formula & symmetry & system & functional & remark & result \\
\hline
In_i in a-SiN:H ([H] = 20 at.%) & - & Fermi level at the middle of the band gap & DD-PBE0 on r2SCAN geometries & not checked against measurements; the glass is a bond-switching model; the guest binds to a flaw of the glass in some cells & minimum-energy charge state q 1 e \\
an extra Pb atom in amorphous InGaZnO4 & - & Fermi level at mid-gap & r2SCAN+rVV10 on r2SCAN geometries & not checked against measurements; a learned potential made the glass & minimum-energy charge state q 2 e \\
additional Ga atom in porous low-k organosilicate (SiCOH) containing two CH3 groups for every three Si & - & Fermi level at the middle of the band gap & DD-PBE0 on r2SCAN geometries & not checked against measurements; the glass is a bond-switching model & minimum-energy charge state q 1 e \\
extra zinc atom in a bond-switched, ordinary-density glassy SiO₂ model & - & Fermi level at the middle of the band gap & PBEsol on r2SCAN geometries & not checked against measurements; the glass is a bond-switching model; no lower charge was tried & minimum-energy charge state q 0.00 e \\
Ca_i in a-SiN:H ([H] = 20 at.%) & - & Fermi level at the middle of the band gap & r2SCAN+rVV10 on r2SCAN geometries & not checked against measurements; the glass is a bond-switching model; no lower charge was tried; the guest binds to a flaw of the glass in some cells & minimum-energy charge state q 0.00 e \\
potassium interstitial in amorphous La₂O₃ & - & Fermi level at the middle of the band gap & DD-PBE0 on r2SCAN geometries & not checked against measurements; a learned potential made the glass & minimum-energy charge state q 1 e \\
potassium interstitial in amorphous MgSiO₃ & - & Fermi level at the middle of the band gap & DD-PBE0 on r2SCAN geometries & not checked against measurements; a learned potential made the glass & minimum-energy charge state q 1 e \\
sodium interstitial in amorphous WO₃ & - & Fermi level at the middle of the band gap & DFT-r2SCAN & not checked against measurements; a learned potential made the glass & minimum-energy charge state q 1 e \\
interstitial Zn impurity in hydrogenated silicon carbonitride dielectric (amorphous SiCN:H, [H] = 21 at.%) & - & Fermi level at the middle of the band gap & HSE06 on r2SCAN geometries & not checked against measurements; the glass is a bond-switching model; no lower charge was tried; the guest binds to a flaw of the glass in some cells & minimum-energy charge state q 0.00 e \\
added sodium atom in amorphous silicon oxycarbide with 9% C and no H & - & Fermi level at the middle of the band gap & PBEsol on r2SCAN geometries & not checked against measurements; the glass is a bond-switching model & minimum-energy charge state q 1 e \\
SiC & P63mc & N on C's site at the Si core of the basal 30° Shockley partial, 4H polytype, Burgers vector 1/3⟨1-100⟩, line along ⟨11-20⟩, glide plane (0001), core structure: glide set, with its core atoms paired along the line, one defect per 12.3 Å of line & HSE06 on r2SCAN geometries & not checked against measurements & thermodynamically stable defect charge state at the core, midgap Fermi level 1 e; most stable charge state in the bulk with the Fermi level at mid-gap 1 e \\
extra gallium atom in sp² amorphous BN & - & Fermi level at the middle of the band gap & PBEsol on r2SCAN geometries & not checked against measurements; the glass is a bond-switching model; this method may prefer other sites & minimum-energy charge state q 1 e \\